First-principles data

With rev-vdW-DF2, we obtain for TiZrHfSe6 (R3) (remark: doubtful) a DOS within ~0.2 eV of E_F of 0.148 states/eV per atom.
With LAK, we obtain for a (11-20) film of NaBiS2 (about 8 Å thick ({110} on the underlying cubic axes)) an IP of 4.98 eV.